DFT results

formula & space group & system & functional & result \\
\hline
G-phase Zr6Co7Al16 & - & +1% uniaxial deformation along [001] & PBEsol & density of states within about 0.4 eV of the Fermi level 0.691 states/eV per atom; energy relative to the unstrained cell -1.074 meV/atom; uniaxial stress, positive in tension 0.252 GPa \\
Pd3As & I-4 & (001)-plane biaxial strain: +1% & PBEsol & density of states within about 0.4 eV of the Fermi level 0.430 states/eV per atom; energy relative to the unstrained cell 1.265 meV/atom; mean in-plane stress, positive in tension 1.384 GPa \\